Calculated properties

When pseudomorphic Ta on bare TaC(100) is calculated with r2SCAN+rVV10, the misfit strain ε<sub>m</sub> of the film, referenced to its own bcc (100) (tensile positive) is -4.4 %.
When pseudomorphic titanium on rhodium (111) is calculated with r2SCAN+rVV10, the ε<sub>∥</sub> vs. own hcp (0001) (+ tensile, − compressive) is -8.5 %.
When pseudomorphic ruthenium on vanadium (100) is calculated with r2SCAN+rVV10, the ε<sub>xx</sub> = ε<sub>yy</sub> relative to bcc (100) at equal atomic volume (positive = tension) is -0.6 %.
We ran r2SCAN+rVV10 on pseudomorphic Cu on graphene and found that its film strain from lattice mismatch, own FCC (111) reference (+ = tensile, − = compressive) is -2.5 %.
We ran r2SCAN+rVV10 on pseudomorphic cobalt on aluminum (111) and found that its ε<sub>∥</sub> vs. own hcp (0001) (+ tensile, − compressive) is 14.5 %.
We ran r2SCAN+rVV10 on pseudomorphic Nb on Pd(110) and found that its equi-biaxial in-plane strain referenced to volume-matched fcc (110) (positive = tensile) is -6.3 %.
When pseudomorphic ruthenium on gold (110) is calculated with r2SCAN+rVV10, the equi-biaxial in-plane strain referenced to volume-matched fcc (110) (positive = tensile) is 8.8 %.
When pseudomorphic osmium on the bare (0001) surface of θ-phase TaN terminated by tantalum is calculated with r2SCAN+rVV10, the ε<sub>∥</sub> vs. own hcp (0001) (+ tensile, − compressive) is 7.3 %.